DFT results

compound  space group  method  result
ZnNiAlO4  C2/c  r2SCAN+U  minimum aluminum–oxygen bond distance d_min 1.88 angstrom; minimum nickel–oxygen bond distance d_min 1.89 angstrom; minimum zinc–oxygen bond distance d_min 1.94 angstrom
SrRh2Sn2  I4/mmm  DFT (r2SCAN)  ΔEf -0.67 eV atom⁻¹
TlCu2SnCl8  P-1  r2SCAN+rVV10  calculated VBM–CBM gap 0.42 eV
NaBiSnCl6  P-31c  r2SCAN+rVV10  Bi quadrupolar coupling constant CQ (absolute value) 37.4 MHz; highest NQR transition frequency for Bi 6.23 MHz; electric field gradient (EFG) Vzz at tin nuclei 0.87 ×10²¹ V/m²; tin electric field gradient (EFG) asymmetry parameter 0.00; electric field gradient (EFG) Vzz at chlorine nuclei 10.9 ×10²¹ V/m²; chlorine electric field gradient (EFG) asymmetry parameter 0.59
Sr3AlSn3  C2/m  DFT (r2SCAN)  electric field gradient (EFG) Vzz at aluminum nuclei 0.29 ×10²¹ V/m²; aluminum electric field gradient (EFG) asymmetry parameter 0.64; Al quadrupolar coupling constant CQ (absolute value) 1.04 MHz; highest NQR transition frequency for Al 0.292 MHz
Sr2OsO6  P21/c  DFT (r2SCAN)  electron band mass 1.80 mₑ
ScMo2Al  P4mm  DFT (r2SCAN)  Fermi-level density of states 0.35 per eV per atom
NiTa2F12  P-1  r2SCAN+U+rVV10  electron effective mass at 10° from the a axis 11 mₑ; electron effective mass at 19° from c* 41 mₑ